First-principles data

formula & symmetry & case & functional & remark & result & experiment \\
\hline
LiScTaCoCu2Al3 & Pm & +1.6% biaxial strain in the (001) plane & TASK & - & computed energy gap 0.00 eV & - \\
C34H20F4O2 & P-1, triclinic & P = 1.5 GPa & HSE06+D3(BJ) & - & computed minimum direct band gap 1.628 eV & - \\
Ba2PH & P4/nmm, tetragonal & - & r²SCANh & - & computed minimum direct band gap 1.453 eV & - \\
RuAsSe & P21, monoclinic & +3% equibiaxial strain in (001) & r²SCAN-L & - & computed energy gap 0.78 eV & - \\
WNb5C3N3 & P3m1, trigonal & - & BLYP & doubtful: it includes the strain energy of another functional's geometry & ΔHf -0.74 eV per atom & - \\
scheelite-type CaMoO4 & I41/a & - & vdW-DF3-opt1 & - & elastic tensor component C33 133.1 GPa; elastic tensor component C44 35.94 GPa; Hill-averaged Poisson ratio 0.303; vL (polycrystal) 5.656 km s⁻¹; shear sound speed (polycrystalline) 3.005 km s⁻¹; elastic Debye temperature θD 428.1 K & C33 127 GPa (powellite, single crystal, 298 K), C44 36.91 GPa (single crystal), Poisson's ratio 0.291 (293 K, Hill average from single-crystal elastic constants), longitudinal speed of sound 5.601 km/s (tetragonal, single crystal, 298 K, Hill average of single-crystal constants, adiabatic, ultrasonic pulse), transverse speed of sound 3.066 km/s (tetragonal, single crystal, 298 K, Hill average of single-crystal constants, adiabatic, ultrasonic pulse), Debye temperature 432.8 K (298 K, from elastic constants, Hill average from single-crystal elastic constants, ultrasonic pulse) \\
Sn3Ag3Cu4 & P3m1, trigonal & - & LAK & doubtful: it includes the strain energy of another functional's geometry & ΔHf 0.25 eV per atom & - \\
Ge4SSe3 & Cmmm, orthorhombic & - & PET-OMat-S (machine-learned potential) & - & lowest Γ-point phonon frequency excluding acoustic modes (imaginary reported as negative) -119.8 1/cm & - \\
rock-salt PuSb & - & +0.75% equibiaxial strain in (001) & HSE06 & - & computed energy gap 0.00 eV & - \\
BiMnLi & P4/nmm, tetragonal & - & LDA & not the ground state & density of electronic states g(E) within roughly 0.2 eV on either side of the Fermi level 0.800 states/eV per atom; spin polarisation near the Fermi level -40.92 %; largest local magnetic moment (spin contribution) 3.618 μB; magneto-crystalline anisotropy energy per atom (positive values indicate an easy axis) 0.354 meV atom⁻¹; uniaxial magnetocrystalline anisotropy constant Ku (positive for easy axis) 2.479 MJ/m³; orbital part of the moment on the most strongly magnetic element 0.093 μB & - \\
FeBa3Sb2O6 & P-3m1, trigonal & - & r²SCAN & - & magnetization M 0.35 μB per atom & - \\
BaCs2Te2 & Ibam, orthorhombic & - & N12-SX & - & computed minimum direct band gap 2.799 eV & - \\